DFT results

At the r2SCAN on HSE06 geometries level, Cu on Si's site in 4H-SiC (P63mc) (4H polytype, charge -1, spin 1, on the hexagonal site of Si, about C3v symmetry, nucleus: C with 4 Si at 1.88 to 1.90 Å, 4.76 Å from the atom with the most spin, mean of 6 alike) (remark: not fully relaxed; in a test radical the isotropic part was over 25% off the all-electron value) shows an isotropic ¹³C hyperfine coupling a of 7.19 MHz and an axial ¹³C hyperfine coupling b (A∥ = a + 2b) of 2.09 MHz.